Calculated properties

[GGA-PBE] MgHgZnTe3 (P3m1), (11-20) surface, 4.5 Å film: VBM depth below vacuum = 5.40 eV